Computed values

According to PBEsol (partly with r2SCAN force constants) + T-matrix and Boltzmann transport, Ir_Ga in beta-gallium oxide [C2/m, monoclinic] (Ga(oct) site, charge state 0, [defect] = 1 × 10²⁰ cm⁻³) (remark: the same calculation in r2SCAN missed its lab check; the longest shear waves are probably too slow) has an average defect scattering rate of 1 THz phonons from the force-constant difference alone of 0.13 ns⁻¹.
According to r2SCAN + T-matrix and Boltzmann transport, Sb_In in indium gallium zinc oxide (ZnInGaO4) [R3m, rhombohedral] (ordered approximant, net defect charge +2 e, 1×10²⁶ defects/m³, e-ph scattering omitted) (remark: this method missed its lab check on dopants that give free carriers; the defect's scattering is probably a little low; the real, disordered material conducts heat much less well) has an average defect scattering rate of 0.5 THz phonons from the force-constant difference alone of 0.014 ns⁻¹, an average defect scattering rate of 1 THz phonons from the force-constant difference alone of 0.20 ns⁻¹, an average defect scattering rate of 1.5 THz phonons from the force-constant difference alone of 0.95 ns⁻¹ and an average defect scattering rate of 2 THz phonons from the force-constant difference alone of 3.0 ns⁻¹.